La8CoIr2 (space group C2/m) was studied in r2SCAN, where its shear modulus equals 15.1 GPa, its Young's modulus E equals 40.3 GPa, its Poisson's ratio ν equals 0.33, its density equals 7.15 g/cm3, its incompressibility K equals 39.8 GPa and its A_U equals 0.44.
Mg5ZnSn (space group P4/mmm) was studied in r2SCAN, where its shear modulus equals 24.2 GPa, its Young's modulus E equals 61.8 GPa, its Poisson's ratio ν equals 0.28, its density equals 3.34 g/cm3, its incompressibility K equals 46.6 GPa and its A_U equals 0.31.
Within r2SCAN, LaYNiCu (space group Amm2) is found to have a shear modulus of 16.5 GPa, a Young's modulus E of 45.3 GPa, a Poisson's ratio ν of 0.38, a density of 6.50 g/cm3, an incompressibility K of 60.0 GPa and an A_U of 0.38.
Within r2SCAN, Zr12InAl3 (space group P4/mmm) is found to have a shear modulus of 57.7 GPa, a Young's modulus E of 145 GPa, a Poisson's ratio ν of 0.26, a density of 6.29 g/cm3, an incompressibility K of 102 GPa and an A_U of 0.70.
Within r2SCAN, V5W2Ir (space group I4/mmm) is found to have a shear modulus of 113 GPa, a Young's modulus E of 295 GPa, a Poisson's ratio ν of 0.31, a density of 12.2 g/cm3, an incompressibility K of 259 GPa and an A_U of 0.31.
Within r2SCAN, BaNb10SiO19 (space group P6_3) is found to have a shear modulus of 106 GPa, a Young's modulus E of 266 GPa, a Poisson's ratio ν of 0.25, a density of 6.11 g/cm3, an incompressibility K of 180 GPa and an A_U of 0.13.
Within r2SCAN, AgScO2 (space group P6_3/mmc) is found to have a shear modulus of 39.5 GPa, a Young's modulus E of 108 GPa, a Poisson's ratio ν of 0.37, a density of 5.57 g/cm3, an incompressibility K of 133 GPa and an A_U of 7.2.
La2Sc2O (space group P4/mmm) was studied in r2SCAN, where its shear modulus equals 45.8 GPa, its Young's modulus E equals 110 GPa, its Poisson's ratio ν equals 0.20, its density equals 5.27 g/cm3, its incompressibility K equals 57.7 GPa and its A_U equals 0.35.
Within r2SCAN, Zr3Ti13 (space group Amm2) is found to have a shear modulus of 45.7 GPa, a Young's modulus E of 120 GPa, a Poisson's ratio ν of 0.32, a density of 5.03 g/cm3, an incompressibility K of 110 GPa and an A_U of 0.03.
Mn4InGeC2 (space group P-6m2) was studied in r2SCAN, where its shear modulus equals 91.0 GPa, its Young's modulus E equals 224 GPa, its Poisson's ratio ν equals 0.23, its density equals 7.38 g/cm3, its incompressibility K equals 138 GPa and its A_U equals 0.03.
Li2BaMnV2O8 (space group P-3) was studied in r²SCAN+U, where its shear modulus equals 43.6 GPa, its Young's modulus E equals 112 GPa, its Poisson's ratio ν equals 0.28, its density equals 4.15 g/cm3, its incompressibility K equals 83.6 GPa and its A_U equals 0.09.
ZrFe2B2 (space group I4/mmm) was studied in r2SCAN, where its shear modulus equals 140 GPa, its Young's modulus E equals 346 GPa, its Poisson's ratio ν equals 0.24, its density equals 6.99 g/cm3, its incompressibility K equals 222 GPa and its A_U equals 1.6.
Within r2SCAN, ScCoIn (space group Pnma) is found to have a shear modulus of 45.6 GPa, a Young's modulus E of 117 GPa, a Poisson's ratio ν of 0.28, a density of 6.63 g/cm3, an incompressibility K of 87.6 GPa and an A_U of 1.2.
CdMn2Br6 (space group P-31m) was studied in r²SCAN+U+rVV10, where its shear modulus equals 11.1 GPa, its Young's modulus E equals 28.4 GPa, its Poisson's ratio ν equals 0.28, its density equals 4.70 g/cm3, its incompressibility K equals 19.3 GPa and its A_U equals 2.2.
Ni2PtS6 (space group C2/m) was studied in r²SCAN+rVV10, where its shear modulus equals 25.2 GPa, its Young's modulus E equals 64.4 GPa, its Poisson's ratio ν equals 0.28, its density equals 5.16 g/cm3, its incompressibility K equals 33.1 GPa and its A_U equals 8.7.
Au4In3Sb3 (space group P3m1) was studied in r2SCAN, where its shear modulus equals 12.0 GPa, its Young's modulus E equals 34.2 GPa, its Poisson's ratio ν equals 0.43, its density equals 10.3 g/cm3, its incompressibility K equals 78.2 GPa and its A_U equals 2.3.
Co2NbIn (space group Fm-3m) was studied in r2SCAN, where its shear modulus equals 92.6 GPa, its Young's modulus E equals 238 GPa, its Poisson's ratio ν equals 0.28, its density equals 9.34 g/cm3, its incompressibility K equals 182 GPa and its A_U equals 0.38.
InNb6S8 (space group P-3) was studied in r2SCAN, where its shear modulus equals 63.0 GPa, its Young's modulus E equals 156 GPa, its Poisson's ratio ν equals 0.24, its density equals 5.60 g/cm3, its incompressibility K equals 96.5 GPa and its A_U equals 0.17.
Within r²SCAN+rVV10, Y5BTe4 (space group I4) is found to have a shear modulus of 37.5 GPa, a Young's modulus E of 93.9 GPa, a Poisson's ratio ν of 0.25, a density of 5.88 g/cm3, an incompressibility K of 63.2 GPa and an A_U of 0.50.
Within r2SCAN, Sr2CaRh4Sn3 (space group P-4m2) is found to have a shear modulus of 28.0 GPa, a Young's modulus E of 75.8 GPa, a Poisson's ratio ν of 0.35, a density of 7.19 g/cm3, an incompressibility K of 86.4 GPa and an A_U of 0.41.
Ag2SiSe3 (space group Cmc2_1) was studied in r²SCAN+rVV10, where its shear modulus equals 12.2 GPa, its Young's modulus E equals 33.7 GPa, its Poisson's ratio ν equals 0.38, its density equals 5.50 g/cm3, its incompressibility K equals 42.9 GPa and its A_U equals 0.68.
Within r2SCAN, YMgAu2Zn2 (space group P-3m1) is found to have a shear modulus of 34.2 GPa, a Young's modulus E of 91.2 GPa, a Poisson's ratio ν of 0.33, a density of 9.33 g/cm3, an incompressibility K of 87.5 GPa and an A_U of 0.43.
Within r2SCAN, VCo6Ga5 (space group Cmmm) is found to have a shear modulus of 92.8 GPa, a Young's modulus E of 238 GPa, a Poisson's ratio ν of 0.28, a density of 8.89 g/cm3, an incompressibility K of 185 GPa and an A_U of 0.42.
Within r2SCAN, AgZnGaS3 (space group Cm) is found to have a shear modulus of 26.0 GPa, a Young's modulus E of 69.6 GPa, a Poisson's ratio ν of 0.34, a density of 4.50 g/cm3, an incompressibility K of 71.1 GPa and an A_U of 0.98.
Within r2SCAN, ScZr2Ag (space group Pmma) is found to have a shear modulus of 32.1 GPa, a Young's modulus E of 86.0 GPa, a Poisson's ratio ν of 0.34, a density of 6.38 g/cm3, an incompressibility K of 88.9 GPa and an A_U of 0.79.
Within r2SCAN, Y5Si4 (space group P2_1/c) is found to have a shear modulus of 44.2 GPa, a Young's modulus E of 111 GPa, a Poisson's ratio ν of 0.26, a density of 4.39 g/cm3, an incompressibility K of 73.7 GPa and an A_U of 0.60. In the lab, Y5Si4 (phase not stated) shows a density of 4.51 g/cm³ (X-ray).
Within r2SCAN, MoCoNi2 (space group I-4m2) is found to have a shear modulus of 105 GPa, a Young's modulus E of 274 GPa, a Poisson's ratio ν of 0.31, a density of 9.73 g/cm3, an incompressibility K of 234 GPa and an A_U of 0.74.
Within r2SCAN, MgSbAsO6 (space group P-31c) is found to have a shear modulus of 79.8 GPa, a Young's modulus E of 201 GPa, a Poisson's ratio ν of 0.26, a density of 5.42 g/cm3, an incompressibility K of 128 GPa and an A_U of 0.65.
TaPd7 (space group I4/mmm) was studied in r2SCAN, where its shear modulus equals 78.4 GPa, its Young's modulus E equals 208 GPa, its Poisson's ratio ν equals 0.33, its density equals 12.7 g/cm3, its incompressibility K equals 198 GPa and its A_U equals 0.48.
Within r²SCAN+rVV10, C6H16Cl2N2Pd (space group Cc) is found to have a shear modulus of 6.7 GPa, a Young's modulus E of 17.4 GPa, a Poisson's ratio ν of 0.29, a density of 1.96 g/cm3, an incompressibility K of 13.8 GPa and an A_U of 1.4.
Hf5Au3 (space group P4/mmm) was studied in r2SCAN, where its shear modulus equals 45.4 GPa, its Young's modulus E equals 123 GPa, its Poisson's ratio ν equals 0.36, its density equals 15.3 g/cm3, its incompressibility K equals 145 GPa and its A_U equals 2.7.
LaScGe (space group P4/nmm) was studied in r2SCAN, where its shear modulus equals 38.1 GPa, its Young's modulus E equals 95.3 GPa, its Poisson's ratio ν equals 0.25, its density equals 5.47 g/cm3, its incompressibility K equals 63.3 GPa and its A_U equals 0.01.